Simulation summary

## fluorite-type AuIn₂
HISS results
average DOS within approximately ±0.4 eV of the Fermi level: 0.284 states/eV per atom

## V2NAs (P63/mmc), Sn substituting for V, 1 in 16
DFT (PBEsol) results
average DOS within approximately ±0.4 eV of the Fermi level: 0.753 states/eV per atom

## Rh6In3B2Sn2 (P-62m), neutral In vacancy, 26-atom cell
DFT (PBEsol) results
average DOS within approximately ±0.4 eV of the Fermi level: 0.433 states/eV per atom

## LaPdCuZn (R3m), Cu_Pd⁰ defect, 32-atom supercell
DFT (PBEsol) results
average DOS within approximately ±0.4 eV of the Fermi level: 0.607 states/eV per atom

## Ti₂NbSn (Fm3̄m), As_Sn defect, sublattice concentration 1/8
v2-sregTM results
average DOS within approximately ±0.4 eV of the Fermi level: 0.740 states/eV per atom

## Ti₃TaRu₂ (P4/mmm)
OFR2 results
average DOS within approximately ±0.4 eV of the Fermi level: 0.652 states/eV per atom

## Ti₂Mn₄Al₃ (P3̄m1), V_Ti⁰ defect, 36-atom supercell
DFT (PBEsol) results
average DOS within approximately ±0.4 eV of the Fermi level: 0.761 states/eV per atom
spin polarisation in the vicinity of the Fermi level: -30.86 %
cell spin magnetic moment: 15.22 Bohr magnetons
largest local spin magnetic moment μ_spin: 2.261 Bohr magnetons

## perovskite lanthanum titanium trioxide (Pnma)
r2SCAN+D3(BJ) results
remark: doubtful: the cells may be in different spin or electronic states, so their differences needn't come from the stated change
average DOS within approximately ±0.4 eV of the Fermi level: 0.468 states/eV per atom